Simulation summary

Calculations on Tl2YUSe4 (No. 10) with r2SCAN+rVV10 yield an electron effective mass of 0.65 m_e. With DFT (r2SCAN), we obtain for RaGdCuO2(BO3) (No. 100) an effective mass of conduction electrons within the a–b plane of 0.68 m_e and an electron mass parallel to the c-axis of 44 m_e. Calculations on YAuSi (No. 71) with DFT (r2SCAN) yield a 4d-projected local density of states at the Fermi level per eV per yttrium atom of 0.67, a 5d-projected local density of states at the Fermi level per eV per gold atom of 0.047 and a 3p-projected local density of states at the Fermi level per eV per silicon atom of 0.16. With r2SCAN+rVV10, we obtain for Rb3K2TlBr6 (No. 12) an effective mass of electrons along the crystallographic b axis of 0.38 m_e, an electron mass parallel to the c-axis of 0.71 m_e and an electron effective mass perpendicular to the bc plane of 28 m_e.